We ran r2SCAN on Sr16Nb7VO24N8 in No. 38 and found that its mass density is 5.26 g cm⁻³, its energy relative to competing phases is 7 meV atom⁻¹ and its cohesive energy is 5.97 eV per atom. We ran r2SCAN on CaMgGe in No. 62 and found that its mass density is 3.28 g cm⁻³, its energy relative to competing phases is -93 meV atom⁻¹ and its cohesive energy is 3.22 eV per atom. We ran r2SCAN on Zr10In3Sb3 in No. 189 and found that its mass density is 7.42 g cm⁻³, its energy relative to competing phases is 4 meV atom⁻¹, its cohesive energy is 5.09 eV per atom and its density of states at the Fermi level is 0.48 per eV per atom. We ran r2SCAN+rVV10 on Ag2BeGeS4 in No. 82 and found that its mass density is 4.53 g cm⁻³, its energy relative to competing phases is -2 meV atom⁻¹ and its cohesive energy is 3.86 eV per atom. When K2MgTe2 in Ibam (no spin) is calculated with r2SCAN, the mass density is 3.14 g cm⁻³ and the cohesive energy is 2.84 eV per atom. We ran PBEsol on Sr23Ni24GaO72 in No. 1 and found that its mass density is 5.41 g cm⁻³ and its energy relative to competing phases is 29 meV atom⁻¹. When MgV2O5 in No. 63 is calculated with r2SCAN, the mass density is 3.40 g cm⁻³, the energy relative to competing phases is 32 meV atom⁻¹ and the cohesive energy is 5.89 eV per atom. We ran r2SCAN on HfNiAs in No. 62 and found that its mass density is 11.56 g cm⁻³, its energy relative to competing phases is 23 meV atom⁻¹, its cohesive energy is 5.47 eV per atom and its density of states at the Fermi level is 0.44 per eV per atom. We ran r2SCAN+rVV10 on CuSe3Br in No. 53 and found that its mass density is 5.08 g cm⁻³, its energy relative to competing phases is 13 meV atom⁻¹ and its cohesive energy is 2.92 eV per atom. We ran r2SCAN on tetragonal strontium hafnate and found that its mass density is 7.63 g cm⁻³, its energy relative to competing phases is 7 meV atom⁻¹ and its cohesive energy is 6.98 eV per atom. Experimentally, SrHfO3 (orthorhombic perovskite, Pnma) has a density of 7.6 g/cm³. When La2GaN3 in No. 15 is calculated with r2SCAN+rVV10, the mass density is 6.99 g cm⁻³, the energy relative to competing phases is -33 meV atom⁻¹ and the cohesive energy is 5.65 eV per atom. In experiments on La2GaN3 (phase not stated), the density is 6.97 g/cm³ (167 K, calculated from X-ray cell). When Sn3As4 in No. 215 is calculated with r2SCAN+rVV10, the mass density is 5.65 g cm⁻³, the energy relative to competing phases is 14 meV atom⁻¹ and the cohesive energy is 3.30 eV per atom. When La2Zn2O5 in No. 62 is calculated with r2SCAN, the mass density is 6.49 g cm⁻³, the energy relative to competing phases is 52 meV atom⁻¹ and the cohesive energy is 5.50 eV per atom. When PtTeSe in P3m1 is calculated with r2SCAN+D4, the mass density is 9.75 g cm⁻³, the energy relative to competing phases is 16 meV atom⁻¹ and the density of states at the Fermi level is 0.29 per eV per atom. When ZnTa2N4 in No. 9 (ISPIN = 1) is calculated with r2SCAN, the mass density is 9.58 g cm⁻³ and the cohesive energy is 6.22 eV per atom. When YTi7Si8O28 in No. 1 is calculated with r2SCAN+U, the mass density is 3.68 g cm⁻³ and the energy relative to competing phases is 3 meV atom⁻¹. When Hg8Cd7RhTe8Se8 in No. 1 is calculated with r2SCAN+rVV10, the mass density is 6.91 g cm⁻³, the energy relative to competing phases is 107 meV atom⁻¹, the cohesive energy is 2.29 eV per atom and the density of states at the Fermi level is 0.00 per eV per atom. We ran r2SCAN on BaAc8Ir4 in No. 12 and found that its mass density is 8.70 g cm⁻³, its energy relative to competing phases is -1 meV atom⁻¹, its cohesive energy is 5.13 eV per atom and its density of states at the Fermi level is 0.57 per eV per atom. When Sc6ReO12 in No. 148 is calculated with r2SCAN, the mass density is 5.01 g cm⁻³, the energy relative to competing phases is 14 meV atom⁻¹ and the cohesive energy is 6.87 eV per atom. We ran r2SCAN on AgZnGaSe3 in No. 8 and found that its mass density is 5.49 g cm⁻³, its energy relative to competing phases is 21 meV atom⁻¹ and its cohesive energy is 3.08 eV per atom. When Ta2Nb3C4 in No. 12 is calculated with PBEsol, the mass density is 10.58 g cm⁻³, the energy relative to competing phases is 31 meV atom⁻¹ and the density of states at the Fermi level is 0.30 per eV per atom. We ran r2SCAN on MgHfBi in No. 139 and found that its mass density is 9.43 g cm⁻³, its energy relative to competing phases is 34 meV atom⁻¹, its cohesive energy is 3.73 eV per atom and its density of states at the Fermi level is 0.43 per eV per atom. We ran r2SCAN on Ti4Cr2Ge5 in No. 72 and found that its mass density is 6.57 g cm⁻³, its energy relative to competing phases is -9 meV atom⁻¹, its cohesive energy is 4.59 eV per atom and its density of states at the Fermi level is 0.59 per eV per atom. When A15 Mo3Ga in Pm-3n is calculated with r2SCAN, the mass density is 9.86 g cm⁻³, the energy relative to competing phases is -118 meV atom⁻¹, the cohesive energy is 5.12 eV per atom and the density of states at the Fermi level is 0.44 per eV per atom.